Simulation summary

| Formula | System | Theory | Remark | Log10 of the rate of crossing the barrier in s⁻¹ (from the gas at 1 Torr, per free site, 100 °C) | Log10 of the rate of crossing the barrier in s⁻¹ (from the gas at 1 Torr, per free site, 200 °C) | Log10 of the rate of crossing the barrier in s⁻¹ (from the gas at 1 Torr, per free site, 300 °C) | Log10 of the rate of crossing the barrier in s⁻¹ (from the gas at 1 Torr, per free site, 400 °C) |
|---|---|---|---|---|---|---|---|
| α-cristobalite SiO2(101) with 4.9 single silanols per nm² | reaction O-WCl4* + H2 → O-WHCl3* + HCl (co-reactant's ligand exchange; following O-H* + WCl5 → O-WCl4* + HCl; the grafted W is bonded to one O and one OH of the surface), 1.63 nm² cell | transition-state theory on r2SCAN+rVV10 | this method missed its lab check on barriers; the products lie above the transition state | -8.9 | -6.1 | -4.2 | -2.9 |